First-principles data

a threefold-coordinated Si with two C and one N neighbours and an unpaired dangling bond, near the nitrided SiO2/4H-SiC(11-20) interface (0.6 Å into the 4H-SiC from interface 1, total charge 0, reaction: Si-H + NH3 → Si-NH2 + H2) was studied in HSE06 + transition-state theory with a kT/h prefactor (remark: one path at one site in one model; the bonds that change differ from those named; not checked against measurements), where its lg(kf/s⁻¹), ZPE-corrected, at 125 °C equals 2.3, its lg(kf/s⁻¹), ZPE-corrected, at 400 °C equals 6.9, its log10 kr (s⁻¹, ZPE-corrected, T = 125 °C) equals -7.3 and its log10 kr (s⁻¹, ZPE-corrected, T = 400 °C) equals 1.2. An O atom (neighbours In at 2.14 Å (which has 5 O), In at 2.17 Å (6 O), In at 2.19 Å (5 O), In at 2.25 Å (5 O); 2.91 Å from the defect) at an O vacancy (charge +2; the missing O was bonded to 2 In and 2 Zn; nearest metals Zn at 2.0 Å, In at 2.2 Å, Zn at 2.3 Å, In at 2.4 Å and In at 3.6 Å) in indium zinc oxide (amorphous, 2 In per 1 Zn) (broadening of 1 eV, energy axis shifted so the ZnO peak matches experiment) was studied in r2SCAN with a full core hole (remark: not checked against measurements; a learned potential made the glass; includes a lasting rearrangement of the glass), where its oxygen K-edge photoabsorption cross section at peak 1 of 4 equals 1.17 Mb, its σ_abs at O K-edge peak 2 of 4 equals 0.67 Mb, its σ_abs at the 3rd of 4 O K-edge peaks equals 0.60 Mb and its O K-edge NEXAFS peak height (absolute cross section, 4th of 4 peaks) equals 0.41 Mb. Tc on Ga's site in wurtzite GaN [P63mc] (charge +2, spin 1, about C3v symmetry, nucleus: Ga with 4 N at 1.94 to 1.96 Å, 5.53 Å from the atom with the most spin, mean of 3 alike) was studied in DD-PBE0 on HSE06 geometries (remark: the isotropic part lacks core polarization), where its A_iso(⁶⁹Ga) equals 1.07 MHz and its b(⁶⁹Ga) (axial hf term, A∥ = a + 2b) equals 0.15 MHz. A nearest-neighbor N_O–Ta_Hf pair in HfO2 [Pca2_1] (charge +1, spin 1/2, on the O site with 3 Hf at a mean 2.10 Å, about C1 symmetry, nucleus: Hf with 6 O at 2.03 to 2.24 Å and 1 N at 2.25 Å, 2.25 Å from the atom with the most spin) was studied in DD-PBE0 on HSE06 geometries (remark: hardly checked against measurements for such a metal; the electron may be partly the host's own; the isotropic part lacks core polarization), where its A_iso(¹⁷⁷Hf) equals -14.4 MHz and its ¹⁷⁷Hf dipolar HFC A_dip (A∥ = A_iso + 2A_dip) equals -0.56 MHz. An O atom (bonded to 4 In; 3.24 Å from the defect) at an O vacancy (charge +2; the missing O was bonded to 4 In; nearest metals In at 2.2 Å, In at 2.4 Å, In at 2.5 Å, In at 2.7 Å and In at 3.6 Å) in amorphous In-Ga-Zn oxide (In:Ga:Zn = 4:1:1) was studied in HSE06 on r2SCAN geometries (remark: such values missed their lab check; a learned potential made the glass), where its C_Q(¹⁷O) equals -2.62 MHz. Within DFT (r2SCAN), a Zn atom (bonded to 4 O; 2.86 Å from the defect) at interstitial H (charge +1; as a hydroxyl; nearest metals Zn at 2.2 Å, Zn at 2.5 Å, Ga at 2.7 Å, Zn at 2.7 Å and Ga at 2.8 Å) in gallium zinc oxide (amorphous, 1 Ga per 1 Zn) (remark: such values missed their lab check; a learned potential made the glass; includes a lasting rearrangement of the glass) is found to have a nuclear quadrupole coupling constant C_Q of ⁶⁷Zn of 18.3 MHz and a ηQ of 0.37. An ordered monolayer of the thiol C11H24S (R-SH → RS* + ½ H2, R = undecyl) on (111) face of bare rhodium was studied in optB88-vdW on rev-vdW-DF2 geometries (remark: not checked against measurements; a small difference, which magnifies errors), where its incremental reaction energy per added molecule (4.02 → 4.60 nm⁻², negative if exothermic) equals -2.8 eV and its incremental reaction energy per added molecule (4.60 → 5.36 nm⁻², negative if exothermic) equals -2.0 eV. Bismuth diffusion by exchange with a vacancy in NbN [P-6m2] (on the Nb sublattice, in a pair with one Nb vacancy) was studied in PBEsol on r2SCAN geometries (remark: not checked against measurements; activation energies built on it missed their lab check), where its migration barrier within the (001) plane equals 3.20 eV, its upper limit on the migration energy for diffusion in all three dimensions equals 3.53 eV and its highest saddle-point energy for solute jumps, relative to the most stable solute–vacancy pair equals 1.77 eV.